Simulation summary

Formula; Space group; Case; measured; Functional; Remark; Surface energy σ [J/m²]
C2 Nb1 Sc1(11-20); No. 166; t_film = 8.0 Å; -; PET-OMat-S (machine-learned potential); -; 2.81
O8 Pb1 Sn3(010); No. 65; t_film = 6.9 Å; -; DFT-PBE; -; 0.70
Co1 Mo2(101); No. 140; t_film = 9.2 Å; -; DFT-PBE; doubtful: it includes the strain energy of another functional's geometry; 3.03
Al1 N4 Y3(11-20); No. 166; t_film = 8.3 Å; -; DFT-PBE; doubtful: it includes the strain energy of another functional's geometry; 1.88
Al2O3; R3m; (11-20) surface, 4.5 Å film; Al2O3 (phase not stated): mean surface energy = 0.905 J/m² (face); rigid-ion Morse (force field); -; 2.40
TiAl2; I41/amd; (001) surface, 18.1 Å film; -; DFT-PBE; -; 1.67
Ge1 Si1 Ti1(110); No. 22; t_film = 8.5 Å; -; vdW-DF-cx; doubtful: it includes the strain energy of another functional's geometry; 2.22
Cl5 K4 Na1(001); No. 87; t_film = 6.1 Å; -; MACE-MPA-0 (machine-learned potential); -; 0.14
hexagonal MoP(11-20); -; t_film = 14.6 Å; -; DFT-PBEsol; doubtful: it includes the strain energy of another functional's geometry; 2.70
Cu1 Ir1 Ni2(110); No. 47; t_film = 4.2 Å; -; PW91; -; 2.28
Ni3 Pd2(100); No. 12; t_film = 11.2 Å; -; MACE-MPA-0 (machine-learned potential); -; 1.98
Ge1 Hf1 O4(100); No. 65; t_film = 9.9 Å; -; MACE-MPA-0+D3(BJ) (machine-learned potential); -; 1.11